Calculated properties

1. monoclinic HfO2 [P21/c], Mg on Hf's site next to Ta on Hf's site, charge -2, spin 1/2, about C1 symmetry, nucleus: O with 1 Hf at 1.97 Å, 1 Ta at 1.99 Å and 1 Mg at 2.15 Å, 1.99 Å from the atom with the most spin: DD-PBE0 on HSE06 geometries isotropic ¹⁷O hyperfine coupling a 4.99 MHz, axial ¹⁷O hyperfine coupling b (A∥ = a + 2b) -3.71 MHz, quadrupole coupling eQVzz/h of ¹⁷O -1.77 MHz, net spin on the atom (in its Voronoi cell) 0.040 electrons
2. alpha-alumina [R-3c], Ca-for-Al substitution paired with a vacancy on the Al sublattice, charge -3, spin 1/2, about C1 symmetry, nucleus: O with 2 Al at 1.79 to 1.83 Å and 1 Ca at 2.07 Å, with the most spin: PBEsol on HSE06 geometries isotropic ¹⁷O hyperfine coupling a -52.2 MHz, axial ¹⁷O hyperfine coupling b (A∥ = a + 2b) -82.5 MHz, quadrupole coupling eQVzz/h of ¹⁷O -9.24 MHz, net spin on the atom (in its Voronoi cell) 0.529 electrons